Calculated properties

r2SCAN+rVV10 with HSE06 band edges predicts that N$_\text{Te}$ in monoclinic indium gallium telluride (InGa$_2$Te$_3$) (space group C2/m) (site 4i at 0.15 0 0.05) has an emission bandwidth at 300 K for electron capture by a center of charge 0 of 0.27 eV. DFT-r2SCAN predicts that a (110) slab of tetragonal titanium nitride (Ti$_4$N$_5$) (space group I4/m) (outermost layer a half layer of N, subsurface Ti and N) has an isotropic part of the surface stress tensor (positive for tension) of -0.5 N/m. r2SCAN with HSE06 band edges gives orthorhombic strontium lutetium oxide (space group Pnma) a p-type doping limit above the VBM of 0.38 eV and an n-type doping limit below the CBM of 0.26 eV. r2SCAN with HSE06 band edges predicts that Sm$_\text{Sr}$ in tetragonal perovskite strontium zirconium oxide (remark: The perfect crystal gains by a distortion that a defect or a carrier set off in another calculation, so it is probably unstable at 0 K, and these numbers are for the undistorted form; 4f levels left out) has a (+1/0) level relative to the valence band maximum of 5.22 eV and a donor ionization energy (+1/0) of 0.01 eV. DFT-r2SCAN predicts that a random alloy of Hf0.9Zr0.1O2 (space group Pbca) has a ΔE$_f$ of -3.78 eV atom⁻¹. DFT-HSE06 gives the Zn$_\text{In}$–Mg$_\text{In}$ complex in cubic indium(III) phosphide (space group F$\bar{4}$3m) a pairing energy for (Mg$_\text{In}$–Zn$_\text{In}$)$^{×}$ formed from Mg$_\text{In}$′ + Zn$_\text{In}$′ + 2 h⁺ (positive if bound) of 0.04 eV and a pairing energy for (Mg$_\text{In}$–Zn$_\text{In}$)′′ formed from Mg$_\text{In}$′ + Zn$_\text{In}$′ (positive if bound) of -0.30 eV. DFT-r2SCAN gives the (103) surface of YPd2Si2 (space group I4/mmm) (ending in Pd over Si) a work function of 4.12 eV. r2SCAN on a learned potential's paths predicts that vacancy-mediated zinc self-diffusion in inverse spinel dizinc stannate (space group Imma) (ion charge: 2, path: the easiest) has a migration energy of 0.19 eV. DFT-HSE06 predicts that interstitial boron (B$_\text{i}$) diffusion in ordered ferroelectric hafnium zirconate (space group Pc) (q=-1) has a migration barrier E$_m$ in the [0 0 1] direction of 1.59 eV. r2SCAN with HSE06 band edges predicts that V$_\text{Si}$ in orthorhombic dibarium silicate (space group Pnma) (remark: further charges may be stable) has a ZPL (e⁻ capture at q = -3) of 3.24 eV, a relaxation energy for electron capture in charge state -3 of 1.04 eV, a mean phonon energy ħω for electron capture at q = -3 of 39 meV, a lower bound on the electron–phonon coupling strength (Huang–Rhys S) for electron capture at defect charge -3 of 26.6, a classical NMP barrier (e⁻ capture, initial charge state -3) of 1.15 eV and a luminescence peak if a centre of charge -3 captures an electron radiatively of 2.19 eV. r2SCAN with HSE06 band edges predicts that N_O in benitoite-type BaSnSi3O9 (6k position, fractional coordinates 0.42, 0.28, 0.25) (remark: further charges may be stable) has an acceptor ionization energy (0/-1) of 2.67 eV and a (0/-1) level's depth below the conduction band minimum of 3.13 eV. DFT-HSE06 predicts that the C$_\text{As}$–Be$_\text{Al}$ complex in zincblende aluminium arsenide (space group F$\bar{4}$3m) (remark: shallow levels aren't counted) has a lowest stable charge state of -2 e. DFT-r2SCAN predicts that the cubic yttrium iridate(110) surface (space group Fd$\bar{3}$m) (outermost layer 2 O, subsurface YIr) has a work function of 4.23 eV. DFT-r2SCAN predicts that Hf/Zr site exchange in triclinic hafnium zirconium oxide (Hf$_3$ZrO$_8$) (space group P1) (charge: 0) has a swap energy ΔE$_{swap}$ for two nearby atoms of 0.00 eV. CCSD(T) embedded in RPA+ gives interstitial silver (Ag$_\text{i}$) diffusion in bulk 2H-molybdenum(IV) sulfide (q=+1) (remark: The program warned of gap_may_close; this method missed its lab check) a migration energy barrier E$_m$ within the (0 0 1) plane of 0.50 eV. DFT-HSE06 gives F$_\text{O}$ in monoclinic stannous monofluorophosphate (space group P2$_1$/c) (site 4e at 0.24 0.58 0.98) a (+1/-1) level relative to the valence band maximum of 2.85 eV and a (+1/-1) level's depth below the conduction band minimum of 1.61 eV.